Simulation summary

Σ13 (111) twist grain boundary in diamond-cubic Si
functional: r2SCAN
remark: not checked against measurements
work of separation relative to the crystal's relaxed free surfaces: 2.51 J m⁻²
perfect-crystal cleavage energy for the planes of the boundary: 3.12 J m⁻²

the Σ9 (221)[1-10] symmetric tilt grain boundary in diamond-cubic C
functional: r2SCAN
remark: not checked against measurements
work of separation relative to the crystal's relaxed free surfaces: 7.85 J m⁻²
perfect-crystal cleavage energy for the planes of the boundary: 9.15 J m⁻²

Σ15 (5-12)[11-2] symmetric tilt grain boundary in fluorite NiSi2
functional: r2SCAN
remark: not checked against measurements
work of separation relative to the crystal's relaxed free surfaces: 1.97 J m⁻²
perfect-crystal cleavage energy for the planes of the boundary: 3.02 J m⁻²

Σ7 (21-30) twin boundary in WC-type WC
functional: r2SCAN
remark: not checked against measurements
work of separation relative to the crystal's relaxed free surfaces: 5.04 J m⁻²
perfect-crystal cleavage energy for the planes of the boundary: 8.24 J m⁻²

symmetric [010] tilt grain boundary on the (401) plane in rutile TiO2
functional: r2SCAN
remark: not checked against measurements; may depend on the cell's size; a lower structure may exist; the boundary is a wide layer
work of separation relative to the crystal's relaxed free surfaces: 1.12 J m⁻²

Σ15 (5-12)[11-2] symmetric tilt grain boundary in fcc Ag
functional: r2SCAN
remark: not checked against measurements
work of separation relative to the crystal's relaxed free surfaces: 1.66 J m⁻²
perfect-crystal cleavage energy for the planes of the boundary: 2.20 J m⁻²

bcc W Σ19[-111](532) STGB
functional: r2SCAN
remark: not checked against measurements
work of separation relative to the crystal's relaxed free surfaces: 5.32 J m⁻²
perfect-crystal cleavage energy for the planes of the boundary: 7.62 J m⁻²

symmetric [1-100] tilt GB on the (11-27) plane in hcp Hf
functional: r2SCAN
remark: not checked against measurements; may depend on the cell's size
work of separation relative to the crystal's relaxed free surfaces: 3.32 J m⁻²